{"compound": "gaseous Bi(NMe2)2", "system": "name: bis(dimethylamido)bismuth", "method": "ωB97M-V//ωB97X-D3(BJ)", "remark": "not checked against measurements", "ionisation energy (vertical) [eV]": 6.59, "adiabatic ionization energy (AIE) [eV]": 6.22, "vertical electron affinity EA_v [eV]": 0.93, "adiabatic electron affinity E_ea [eV]": 1.35, "anion VDE [eV]": 1.54}
{"compound": "gaseous CoH2", "system": "name: cobalt dihydride", "method": "B2GP-PLYP-D3(BJ)//ωB97X-D3(BJ)", "remark": "not checked against measurements; lacks the spin-orbit correction", "ionisation energy (vertical) [eV]": 9.99}
{"compound": "gaseous W(CF3)Cl5", "system": "name: pentachloro(trifluoromethyl)tungsten", "method": "ωB97M-V//ωB97X-D3(BJ)", "remark": "not checked against measurements", "ionisation energy (vertical) [eV]": 10.53, "adiabatic ionization energy (AIE) [eV]": 9.35, "vertical electron affinity EA_v [eV]": 3.98}
{"compound": "gaseous SiO2", "system": "name: silicon dioxide", "method": "r2SCAN-D4//ωB97X-D3(BJ)", "remark": "this method's mean absolute error is over its lab check's limit", "ionisation energy (vertical) [eV]": 12.39}
{"compound": "gaseous ZnMe(OiPr)", "system": "name: isopropoxo(methyl)zinc", "method": "B2GP-PLYP-D3(BJ)//ωB97X-D3(BJ)", "remark": "not checked against measurements", "ionisation energy (vertical) [eV]": 9.31, "adiabatic ionization energy (AIE) [eV]": 8.90}
{"compound": "gaseous Mo(NtBu)2Br", "system": "name: bromobis(tert-butylimido)molybdenum", "method": "B2GP-PLYP-D3(BJ)//ωB97X-D3(BJ)", "remark": "not checked against measurements; spin-contaminated", "ionisation energy (vertical) [eV]": 7.28, "adiabatic ionization energy (AIE) [eV]": 6.75, "vertical electron affinity EA_v [eV]": 1.49, "adiabatic electron affinity E_ea [eV]": 1.71, "anion VDE [eV]": 1.96}
{"compound": "gaseous Al(OH)", "system": "name: hydroxoaluminium", "method": "r2SCAN-D4//ωB97X-D3(BJ)", "remark": "not checked against measurements", "ionisation energy (vertical) [eV]": 8.82, "adiabatic ionization energy (AIE) [eV]": 8.72}
{"compound": "gaseous SiH3(nPr)", "system": "name: propylsilane", "method": "CCSD(T)//ωB97X-D3(BJ)", "remark": "not checked against measurements", "ionisation energy (vertical) [eV]": 10.79, "adiabatic ionization energy (AIE) [eV]": 9.75}
{"compound": "gaseous MoO2Cl2", "system": "name: dichlorodioxomolybdenum", "method": "ωB97M-V//ωB97X-D3(BJ)", "remark": "not checked against measurements", "ionisation energy (vertical) [eV]": 12.05, "adiabatic ionization energy (AIE) [eV]": 11.66, "vertical electron affinity EA_v [eV]": 2.10, "adiabatic electron affinity E_ea [eV]": 2.79, "anion VDE [eV]": 3.31}
{"compound": "gaseous Sb(SiMe3)", "system": "name: (trimethylsilyl)antimony", "method": "ωB97M-V//ωB97X-D3(BJ)", "remark": "not checked against measurements", "ionisation energy (vertical) [eV]": 7.88, "adiabatic ionisation potential (AIP) for forming the rearranged cation [eV]": 7.60, "vertical electron affinity EA_v [eV]": 1.35, "adiabatic electron affinity E_ea [eV]": 1.49, "anion VDE [eV]": 1.59}
{"compound": "gaseous GaMe2(SiH3)", "system": "name: dimethyl(silyl)gallium", "method": "r2SCAN-D4//ωB97X-D3(BJ)", "remark": "not checked against measurements", "ionisation energy (vertical) [eV]": 8.83, "adiabatic ionization energy (AIE) [eV]": 8.02, "adiabatic electron affinity E_ea [eV]": 0.51, "anion VDE [eV]": 1.20}
{"compound": "gaseous InCl2Br", "system": "name: bromodichloroindium", "method": "B2GP-PLYP-D3(BJ)//ωB97X-D3(BJ)", "remark": "not checked against measurements", "ionisation energy (vertical) [eV]": 11.13, "adiabatic ionization energy (AIE) [eV]": 10.59, "vertical electron affinity EA_v [eV]": 1.22, "adiabatic electron affinity E_ea [eV]": 2.43, "anion VDE [eV]": 3.42}
{"compound": "gaseous SiBr4", "system": "name: silicon tetrabromide", "method": "r2SCAN-D4//ωB97X-D3(BJ)", "remark": "this method's mean absolute error is over its lab check's limit", "ionisation energy (vertical) [eV]": 10.04}
{"compound": "gaseous YCl2(OEt)", "system": "name: dichloro(ethoxo)yttrium", "method": "PBE0-D3(BJ)//ωB97X-D3(BJ)", "remark": "not checked against measurements", "ionisation energy (vertical) [eV]": 9.98, "adiabatic ionization energy (AIE) [eV]": 9.33, "vertical electron affinity EA_v [eV]": 0.98, "adiabatic electron affinity E_ea [eV]": 1.13, "anion VDE [eV]": 1.32}
{"compound": "gaseous RuCpEt", "system": "name: (cyclopentadienyl)(ethyl)ruthenium", "method": "B2GP-PLYP-D3(BJ)//ωB97X-D3(BJ)", "remark": "not checked against measurements", "ionisation energy (vertical) [eV]": 6.87, "adiabatic ionization energy (AIE) [eV]": 6.55, "vertical electron affinity EA_v [eV]": 0.26, "adiabatic electron affinity E_ea [eV]": 0.46, "anion VDE [eV]": 0.65}
{"compound": "gaseous GaBr3(NHMe2)", "system": "name: tribromo(dimethylamine)gallium", "method": "ωB97M-V//ωB97X-D3(BJ)", "remark": "not checked against measurements", "ionisation energy (vertical) [eV]": 10.02, "adiabatic ionization energy (AIE) [eV]": 9.29, "adiabatic electron affinity E_ea [eV]": 0.91, "anion VDE [eV]": 2.49}
{"compound": "gaseous SiCl3(SH)", "system": "name: trichloro(sulfanyl)silane", "method": "PBE0-D3(BJ)//ωB97X-D3(BJ)", "remark": "not checked against measurements", "ionisation energy (vertical) [eV]": 10.28, "adiabatic ionization energy (AIE) [eV]": 9.88, "adiabatic electron affinity E_ea [eV]": 0.76, "anion VDE [eV]": 2.86}
{"compound": "gaseous ZrCl(NH2)2", "system": "name: diamidochlorozirconium", "method": "PBE0-D3(BJ)//ωB97X-D3(BJ)", "remark": "not checked against measurements", "ionisation energy (vertical) [eV]": 6.53, "adiabatic ionization energy (AIE) [eV]": 6.41, "vertical electron affinity EA_v [eV]": 0.24, "adiabatic electron affinity E_ea [eV]": 0.35, "anion VDE [eV]": 0.49}
{"compound": "gaseous W(CF3)F5", "system": "name: pentafluoro(trifluoromethyl)tungsten", "method": "r2SCAN-D4//ωB97X-D3(BJ)", "remark": "not checked against measurements", "ionisation energy (vertical) [eV]": 11.68, "adiabatic ionisation potential (AIP) for forming the rearranged cation [eV]": 9.55, "vertical electron affinity EA_v [eV]": 2.31, "adiabatic electron affinity E_ea [eV]": 3.25, "anion VDE [eV]": 3.84}
{"compound": "gaseous VO(OMe)", "system": "name: methoxooxovanadium", "method": "PBE0-D3(BJ)//ωB97X-D3(BJ)", "remark": "not checked against measurements", "ionisation energy (vertical) [eV]": 8.46, "adiabatic ionization energy (AIE) [eV]": 7.73, "vertical electron affinity EA_v [eV]": 1.20, "adiabatic electron affinity E_ea [eV]": 1.36, "anion VDE [eV]": 1.45}
{"compound": "gaseous HNMe2", "system": "name: dimethylamine", "method": "ωB97M-V//ωB97X-D3(BJ)", "ionisation energy (vertical) [eV]": 8.93, "adiabatic ionization energy (AIE) [eV]": 8.19}
{"compound": "gaseous Ru(EtCp)Me", "system": "name: (ethylcyclopentadienyl)(methyl)ruthenium", "method": "ωB97M-V//ωB97X-D3(BJ)", "remark": "not checked against measurements", "ionisation energy (vertical) [eV]": 7.06, "adiabatic ionization energy (AIE) [eV]": 6.75, "vertical electron affinity EA_v [eV]": 0.07}
{"compound": "gaseous Ta(NtBu)", "system": "name: (tert-butylimido)tantalum", "method": "PBE0-D3(BJ)//ωB97X-D3(BJ)", "remark": "not checked against measurements", "ionisation energy (vertical) [eV]": 6.73, "vertical electron affinity EA_v [eV]": 0.45, "adiabatic electron affinity E_ea [eV]": 0.55, "anion VDE [eV]": 0.65}
{"compound": "gaseous MoMe", "system": "name: methylmolybdenum", "method": "PBE0-D3(BJ)//ωB97X-D3(BJ)", "remark": "not checked against measurements", "ionisation energy (vertical) [eV]": 7.38, "adiabatic ionization energy (AIE) [eV]": 7.35, "vertical electron affinity EA_v [eV]": 0.33, "adiabatic electron affinity E_ea [eV]": 0.36, "anion VDE [eV]": 0.34}